r2SCAN run on Ta_Ge-doped rutile-type GeO2 (P42/mnm) at 6.25% Ge-site occupancy (2.2×10^21 cm^-3), periodic array of neutral dopants, at the undoped r2SCAN lattice, site symmetry mmm (remark: not checked against measurements) finished: average distance from Ta to its nearest neighbors = 1.990 Å, shortest Ta nearest-neighbor distance = 1.985 Å, largest distance from Ta to a nearest neighbor = 1.992 Å, off-site displacement of the tantalum atom = 0.00 Å, M_tot per dopant = 0.93 μB, mean NN distance d_NN of the replaced atom (undoped host) = 1.888 Å